Computed values

Si0.5Ge0.5(100)-(2×1), with one H on each dimer atom, etch step (*Si)2(*SiH)GeF + HF(g) + H2O(g) → (*Si)2GeF2 + *SiH2 + H2O(g) (HF breaking the Ge-Si dimer bond, with H2O as the proton's relay), site with one Ge atom initially bonded to one F (1.76 Å) and three Si (2.40, 2.41, 2.45 Å), 1.22 nm² surface cell; transition-state theory on r2SCAN+rVV10 (remark: this method missed its lab check on barriers; one random arrangement of the alloy); log10 of the rate constant (s⁻¹) from the adsorbed state at 25 °C -12.3; log10 of the rate constant (s⁻¹) from the adsorbed state at 250 °C -2.0; log10 of the rate constant (s⁻¹) from the adsorbed state at 600 °C 3.4
a-SiO2 with 4.1 Si-CH3 groups/nm², etch step (*O)3Si(CH3) + HF(g) + NH3(g) → (*O)2SiF(CH3) + *OH + NH3(g) (HF breaking the Si-O back bond, with NH3 as the proton's relay), at the Si atom initially coordinated to three O at 1.61, 1.64 and 1.66 Å and one C at 1.84 Å, breaking the 1.66 Å bond, 1.45 nm² supercell; transition-state theory on HSE06-D3(BJ)//r2SCAN+rVV10 with a CCSD(T) cluster correction (remark: r2SCAN+rVV10 missed its lab check on barriers; may include the release of crowding strain; one patch of a glass that a learned potential made; one site of one small amorphous model); log10 of the rate constant in s⁻¹ for reaction from the adsorbed state at 25 °C 2.9; log10 of the rate constant in s⁻¹ for reaction from the adsorbed state at 250 °C 6.6; log10 of the rate constant in s⁻¹ for reaction from the adsorbed state at 600 °C 8.6
clean AlAs(110), reaction Al(CH3)3(g) → Al(CH3)2* + CH3* (dissociative adsorption; Al(CH3)2 goes to the As atom and CH3 to the Al atom) at two bonded surface atoms (bare Al and bare As), 1.36 nm² cell; transition-state theory on HSE06-D3(BJ)//r2SCAN+rVV10 (remark: r2SCAN+rVV10 missed its lab check on barriers); log10 of the rate constant in s⁻¹ from the adsorbed state at 400 °C 11.8; log10 of the rate constant in s⁻¹ from the adsorbed state at 550 °C 12.2
Cl-covered Si(001)-2×1, reaction GeCl2(g) + Cl* → GeCl3* (insertion in a surface bond) at a surface Si atom, 2.36 nm² cell; transition-state theory on HSE06-D3(BJ)//r2SCAN+rVV10 (remark: not checked against measurements); log10 of the rate constant (s⁻¹) for reaction from the adsorbed state at 800 °C 7.4; log10 of the rate constant (s⁻¹) for reaction from the adsorbed state at 1000 °C 8.1
bare amorphous HfO2, etch step *OH + *OH → *O + H2O(g) (H2O forming from OH and a neighbouring OH; once the site has reacted with 2 HBr), 1.19 nm² cell; transition-state theory on r2SCAN+rVV10 (remark: not checked against measurements; one patch of a glass that a learned potential made; the initial surface may have a lower form; the products lie above the transition state); log10 k for crossing the barrier at 25 °C (k in s⁻¹) -7.3; log10 k for crossing the barrier at 250 °C (k in s⁻¹) 1.4; log10 k for crossing the barrier at 600 °C (k in s⁻¹) 6.0
otherwise H-terminated Ge(001)-(2×1), reaction SiH2CH3* → SiH* + CH4(g) (elimination from an adsorbed fragment; the group's CH3 leaves with one of its own H atoms) at the two atoms of one dimer (Ge-SiH2CH3 and Ge-H), surface supercell of 2.56 nm²; transition-state theory on r2SCAN+rVV10 (remark: not checked against measurements); base-10 logarithm of the rate constant (s⁻¹) at 300 °C, with the start of the path as the reference state -10.9; base-10 logarithm of the rate constant (s⁻¹) at 400 °C, with the start of the path as the reference state -7.3; base-10 logarithm of the rate constant (s⁻¹) at 500 °C, with the start of the path as the reference state -4.6
Pt(111) with 0.9 F/nm² on the terrace, etch step *Pt + *F → PtF(g) (the Pt is an adatom, and takes F from the terrace), cell area 1.07 nm²; transition-state theory on rev-vdW-DF2//r2SCAN+rVV10 (remark: not checked against measurements; another form of the site takes a further ligand with no barrier; its electronic state is in doubt; the products lie above the transition state; the saddle may be that of another motion); log10 k for crossing the barrier at 25 °C (k in s⁻¹) 8.3; log10 k for crossing the barrier at 250 °C (k in s⁻¹) 10.1; log10 k for crossing the barrier at 600 °C (k in s⁻¹) 11.0
hydroxylated α-Al2O3(0001) surface (15.3 bridging OH nm⁻²), reaction O-H* + AlCl3 → O-AlCl2* + HCl (first ligand exchange), surface supercell of 1.37 nm²; transition-state theory on RPBE//r2SCAN+rVV10 (remark: r2SCAN+rVV10 missed its lab check on barriers; the products lie above the transition state); log10 of the rate constant in s⁻¹ from the adsorbed state at 100 °C 0.8; log10 of the rate constant in s⁻¹ from the adsorbed state at 200 °C 3.4; log10 of the rate constant in s⁻¹ from the adsorbed state at 300 °C 5.1; log10 of the rate constant in s⁻¹ from the adsorbed state at 400 °C 6.3
W(110) with 8.0 O/nm² on the terrace, etch step *WO + *O → WO2(g) (the W is an adatom, and takes O from the terrace), cell area 1.13 nm²; transition-state theory on r2SCAN+rVV10 (remark: not checked against measurements; the products lie above the transition state); log10 k for crossing the barrier at 25 °C (k in s⁻¹) 6.2; log10 k for crossing the barrier at 250 °C (k in s⁻¹) 8.8; log10 k for crossing the barrier at 600 °C (k in s⁻¹) 10.2
hydroxylated rutile SnO2(110) with 4.7 terminal OH and 4.7 bridging OH per nm², reaction O-H* + O-GaMe2* → (O)2GaMe* + CH4 (later ligand exchange; following O-H* + GaMe3 → O-GaMe2* + CH4; the grafted Ga is bonded to one O and one OH of the surface), surface supercell of 1.29 nm²; transition-state theory on ωB97M-V//r2SCAN+rVV10 (remark: r2SCAN+rVV10 missed its lab check on barriers; other bonds change too; sensitive to the slab's thickness); log10 k (k in s⁻¹) at 100 °C -6.3; log10 k (k in s⁻¹) at 200 °C -2.4; log10 k (k in s⁻¹) at 300 °C 0.2; log10 k (k in s⁻¹) at 400 °C 2.0
fluorinated In2O3(111) surface of the bixbyite phase at a F coverage of 3.4 nm⁻², ligand transfer F* + Sn(acac)2 → acac* + SnF(acac), which hands acac to a top In atom (originally bonded to 3 O and 3 F), cell area 1.78 nm²; transition-state theory on HSE06-D3(BJ)//r2SCAN+rVV10 (remark: r2SCAN+rVV10 missed its lab check on barriers; a higher saddle may lie on the way; a lower path may exist; the barrier may be largely the molecule's release from another site; the products lie above the transition state); log10 of the rate constant (s⁻¹) from the adsorbed state at 150 °C 1.8; log10 of the rate constant (s⁻¹) from the adsorbed state at 250 °C 3.9; log10 of the rate constant (s⁻¹) from the adsorbed state at 350 °C 5.3
unpassivated clean GaN(10-10) surface, reaction NH3(g) → NH2* + H* (dissociative adsorption; NH2 goes to the Ga atom and H to the N atom) at two bonded surface atoms (bare Ga and bare N), surface supercell of 1.32 nm²; transition-state theory on rev-vdW-DF2//r2SCAN+rVV10 (remark: r2SCAN+rVV10 missed its lab check on barriers); log10 of the rate constant in s⁻¹ from the adsorbed state at 700 °C 9.5; log10 of the rate constant in s⁻¹ from the adsorbed state at 900 °C 10.1; log10 of the rate constant in s⁻¹ from the adsorbed state at 1100 °C 10.6
bare Ru(0001), reaction Hf(NMe2)4 → Hf(NMe2)3* + NMe2* (dissociative adsorption), 1.01 nm² cell; transition-state theory on r2SCAN+rVV10 (remark: this method missed its lab check on barriers; crowded by its periodic images); log10 of the rate constant in s⁻¹ from the adsorbed state at 100 °C 3.8; log10 of the rate constant in s⁻¹ from the adsorbed state at 200 °C 5.7; log10 of the rate constant in s⁻¹ from the adsorbed state at 300 °C 7.0; log10 of the rate constant in s⁻¹ from the adsorbed state at 400 °C 7.9
Si3N4(0001) (β phase) covered by OH at 6.0 per nm² and NH at 6.0 per nm², etch step (*N)2(*NH)SiF + HF(g) + H2O(g) → (*N)(*NH)SiF2 + *NH + H2O(g) (HF breaking the Si-N back bond (to *N), with H2O as the proton's relay), cell area 1.50 nm²; transition-state theory on ωB97M-V//r2SCAN+rVV10 (remark: r2SCAN+rVV10 missed its lab check on barriers; the surface is metastable, as it has a lower form); log10 of the rate constant (s⁻¹) from the adsorbed state at 25 °C -11.0; log10 of the rate constant (s⁻¹) from the adsorbed state at 250 °C -1.5; log10 of the rate constant (s⁻¹) from the adsorbed state at 600 °C 3.5
Nb(110) with 3.3 Cl per nm² on its terrace, etch step *NbOCl + *Cl → NbOCl2(g) (the Nb is an adatom, and takes Cl from the terrace), 1.23 nm² cell; transition-state theory on rev-vdW-DF2//r2SCAN+rVV10 (remark: not checked against measurements; the products lie above the transition state); log10 k for crossing the barrier at 25 °C (k in s⁻¹) 4.8; log10 k for crossing the barrier at 250 °C (k in s⁻¹) 8.3; log10 k for crossing the barrier at 600 °C (k in s⁻¹) 10.2
Cl-covered Si(001)-2×1, reaction C (second layer) + Si (top layer) → C (top layer) + Si (second layer) (direct exchange between the top two layers; the two bonded atoms swap places directly, with no adatom or vacancy to help), 2.36 nm² cell; transition-state theory on rev-vdW-DF2//r2SCAN+rVV10 (remark: not checked against measurements); log10 k (k in s⁻¹) at 400 °C -8.8; log10 k (k in s⁻¹) at 600 °C -3.7; log10 k (k in s⁻¹) at 800 °C -0.5; log10 k (k in s⁻¹) at 1000 °C 1.7
clean Si(001)-(2×1) with one subsurface P atom just below the reaction site, reaction PH3(g) → PH2* + H* (dissociative adsorption) at the two atoms of one dimer (bare Si and bare Si), surface supercell of 2.36 nm²; transition-state theory on r2SCAN+rVV10 (remark: this method missed its lab check on barriers; the adsorbed state is at another site); log10 of the rate constant in s⁻¹ from the adsorbed state at 400 °C 7.5; log10 of the rate constant in s⁻¹ from the adsorbed state at 600 °C 8.6; log10 of the rate constant in s⁻¹ from the adsorbed state at 800 °C 9.2; log10 of the rate constant in s⁻¹ from the adsorbed state at 1000 °C 9.7